According to r²SCAN+rVV10, ordered SnPbSe0.5Te1.5 (R3m, rhombohedral) has a density of 7.312 g/cm³, a mean distance to the nearest neighbour of 3.124 Å, a lattice constant a of 4.471 Å, a lattice constant c of 43.82 Å and a mean distance from the Pb site to its 6 nearest neighbours of 3.198 Å.
At the r2SCAN meta-GGA level, V2RhC (R3m, rhombohedral) shows a density of states within about 0.2 eV of the Fermi level of 0.675 states/eV per atom, a mean Fermi velocity of 2.872 10⁵ m/s, a Drude plasma energy (mean over directions) of 4.053 eV, a Drude plasma energy (in the basal plane) of 4.634 eV, a Drude plasma energy (along c) of 2.516 eV and a resistivity times mean free path, ρλ (mean over directions) of 11.31 10⁻¹⁶ Ω m².
At the SG4 level, GaAlS2Se (Cm) (+1% biaxial strain in the (100) plane, other dimensions held) (remark: without LO-TO splitting) shows a highest zone-center phonon frequency of 486 cm⁻¹.
At the TM level, SrAgSi (I-4m2) shows a formation energy of -0.29 eV per atom.
At the DFT (PBEsol) level, MgAu3B (Pm-3m, cubic) shows a volume of 16.4 Å³ per atom.
According to DFT (PBEsol), ZnSnSb2 (zinc tin antimonide) (R3m, rhombohedral) (remark: without LO-TO splitting) has a highest zone-center phonon frequency of 206 cm⁻¹.
According to DFT-LDA, BaMgPt2In (I-4m2, tetragonal) has a formation energy of -0.75 eV per atom.
At the r2SCAN meta-GGA level, Ti3Al (trititanium aluminide) (I4/mmm, tetragonal) shows a density of states within about 0.2 eV of the Fermi level of 0.949 states/eV per atom, a mean Fermi velocity of 2.264 10⁵ m/s, a Drude plasma energy (mean over directions) of 3.256 eV, a Drude plasma energy (in the basal plane) of 3.661 eV, a resistivity times mean free path, ρλ (mean over directions) of 13.77 10⁻¹⁶ Ω m² and a resistivity times mean free path, ρλ (in the basal plane) of 11.02 10⁻¹⁶ Ω m².
At the DFT-LDA level, LuWO4 (Cmmm) (remark: doubtful: a missing or small moment may come from starting with too little spin, or none) shows a density of states within about 0.2 eV of the Fermi level of 0.491 states/eV per atom.
According to PET-OMAD-S (machine-learned potential), PtAu3 (P4/mmm, tetragonal) (remark: without LO-TO splitting) has a highest zone-center phonon frequency of 164 cm⁻¹.
According to DFT (PBEsol), Sr2NiP (Amm2, orthorhombic) (constrained to the Ca2NiP lattice) has a resistivity at 300 K of 62.9 μΩ cm.
According to CHGNet 0.3.0 (machine-learned potential), Ti3Co2Ir3 (P-62m, hexagonal) (-2.4% uniaxial strain parallel to [0001]) has a lowest optical phonon at the zone centre (negative if imaginary) of 57.12 cm⁻¹.